Calculated properties

Within HSE, Mg2RhAl3(10-10) surface (space group #194) (13.6 Å thick film) is found to have a computed band gap of 0.00 eV.
Within GGA-PBEsol, Fe2In3GaSe8 (space group #5) is found to have a magnetic moment of 0.57 Bohr magnetons per atom.
Zr3TiPt4Pd8 (space group #139) was studied in r²SCAN, where its energy of mixing ΔE_mix (reference states: ZrPtPd2 and TiPtPd2, both in space group P4/mmm) equals 2.663 meV per atom.
LiMnIrO6(11-20) surface (space group #149) (10.0 Å thick film) was studied in HSE, where its valence band maximum below the vacuum level equals 7.84 eV.
The point defect Ag_Ni (4-fold site) in Ca2Ni3GaSi4 (space group #21) (1 out of 9) was studied in GGA-PBEsol (remark: doubtful: it relaxed to a cell whose proportions differ from the given one's by over 8%), where its DOS within ~0.4 eV of EF equals 0.362 states/eV per atom.
Within HSEsol, Ca2RhPdSn4 (space group Amm2) is found to have a DOS within ~0.4 eV of EF of 0.302 states/eV per atom.
Ba2Ca3Ag2(110) surface (space group #12) (4.2 Å thick film) was studied in HSE03, where its DOS within ~0.2 eV of EF equals 0.811 states/eV per atom.
Within HSE, HfNb3CN2(100) surface (space group #44) (11.0 Å thick film) is found to have a work function Φ of 3.07 eV.
The neutral point defect V_Ga (site 1 of 2) in InGa2Al4N7 (space group #160) (42-atom simulation cell) was studied in GGA-PBEsol, where its total spin magnetic moment of the cell equals 2.999 μ_B and its largest on-site spin moment equals 0.553 μ_B.
The point defect Sc_Ti (next to 2 Ir and 6 Ru) in Ti6Ru5Ir (space group #71) (1 out of 12) was studied in r²SCAN, where its DOS within ~0.4 eV of EF equals 0.316 states/eV per atom.
Within mBEEF, beta-MoGe2 (space group I4/mmm) is found to have a DOS within ~0.4 eV of EF of 0.198 states/eV per atom.
The point defect Pb_Al in SrAl2P2 (space group #194) (1 out of 12) was studied in GGA-PBEsol, where its energy of substitution equals 1.39 eV.
Within GGA-PBEsol, the neutral point defect V_Ru in Mg2RuH6 (space group #225) (72-atom cell, chemical potentials of the pure elements) is found to have an E_f of 7.29 eV.
The point defect P_S (next to 2 Cu and 1 V) in RbCu2VS4 (space group #40) (1 out of 16) was studied in AM05+U, where its total spin magnetic moment of the cell equals 0.995 μ_B.
The neutral point defect Ti_i in Ti2Se3 (space group #11) (30-atom simulation cell) was studied in mBEEF, where its DOS within ~0.4 eV of EF equals 0.713 states/eV per atom.
The point defect Ta_Ge in chalcopyrite ZnGeAs2 (space group #122) (Ta doping level: 25%) was studied in optB86b-vdW, where its computed largest Eg near the Fermi energy equals 0.324 eV and its computed E_LUMO − E_HOMO equals 0.000 eV. In the lab, undoped ZnGeAs2 (I-42d) shows a band gap of 1.15 eV.
Within r²SCAN, the point defect As_N (site 4 of 4) in Ga5Al2N7 (space group #44) (As doping level: 7.14%) is found to have a computed largest Eg near the Fermi energy of 1.266 eV and a computed E_LUMO − E_HOMO of 1.266 eV.
BaSrPdAg (space group C2) was studied in r²SCAN, where its DOS within ~0.4 eV of EF equals 0.494 states/eV per atom, its Hill-averaged shear modulus GH equals 15.42 GPa, its Young's modulus E in the Hill approximation equals 39.81 GPa, its ν (Hill average) equals 0.291, its aggregate compressional wave velocity VP equals 2.995 km s⁻¹ and its transverse wave speed cT in a polycrystalline solid equals 1.627 km s⁻¹.
Within HSE12, the neutral point defect S_Pb (site 2 of 2) in Mg2Pb3S5 (space group #12) (40-atom simulation cell) is found to have a computed largest Eg near the Fermi energy of 1.303 eV and a computed E_LUMO − E_HOMO of 1.303 eV.
CsThS2F(010) surface (space group #11) (8.4 Å thick film) was studied in r²SCAN, where its surface formation energy equals 0.65 J m⁻².
Within MACE-MPA-0 (machine-learned potential), the (100) surface of CdSe (space group Pmmn) (4.3 Å film) is found to have a surface formation energy of 0.19 J m⁻².
Within EAM (force field), Ag3Cu(11-20) surface (space group #166) (5.6 Å thick film) is found to have a surface formation energy of 1.04 J m⁻².
Within vdW-DF3-opt2, Si2GeSn (space group #40) is found to have a computed E_LUMO − E_HOMO of 0.000 eV.
Ti substituting for In (site 1 of 4) in In4Al3PAs6 (space group R3m) (1 in 12) was studied in DFT-LDA (remark: doubtful: it includes the strain energy of another functional's geometry), where its energy of substitution equals 0.34 eV.
BeCu2I4(101) surface (space group #121) (5.3 Å thick film) was studied in GGA-PBEsol, where its computed band gap equals 2.89 eV.
Within HSE, Pb substituting for Ta in D022 TaAl3 (space group I4/mmm) (1 in 9) is found to have an energy of substitution of 4.90 eV.
Within HSE, Ir3PtGa4(110) surface (space group #123) (8.2 Å thick film) is found to have a computed band gap of 0.00 eV.
Within r²SCAN, Zr4NiZn3 (space group #123) is found to have a DOS within ~0.4 eV of EF of 0.740 states/eV per atom.
The neutral point defect V_As in Hf2AsP (space group #160) (52-atom simulation cell) was studied in HSE, where its DOS within ~0.4 eV of EF equals 0.202 states/eV per atom.
Within vdW-DF3-opt2, Sr2Y2Cu2SeSTe4 (space group #38) (remark: doubtful: it includes the strain energy of another functional's geometry) is found to have a ΔHf of -1.39 eV per atom.
MgZrAuAg (space group F-43m) was studied in HSE, where its DOS within ~0.4 eV of EF equals 0.394 states/eV per atom.
CaLaAgTe3(001) surface (space group #11) (9.5 Å thick film) was studied in HSE12s, where its computed band gap equals 1.48 eV.